DFT results

rVV10 gives NiBN₂ (P-6m2, No. 187) a crystal density of 3.469 g/cc, an average nearest-neighbor distance of 1.648 Å, a length of lattice vector a of 2.855 Å and an average distance from the Ni site to its 3 nearest neighbors of 1.648 Å. DFT-r2SCAN predicts that SnGe₃S₄ (C2/m, No. 12) has a crystal density of 4.562 g/cc, an average nearest-neighbor distance of 2.594 Å, a length of lattice vector a of 12.87 Å, a cell length b of 3.885 Å, a unit-cell parameter c of 6.882 Å and a lattice angle β of the conventional cell of 100.5 °.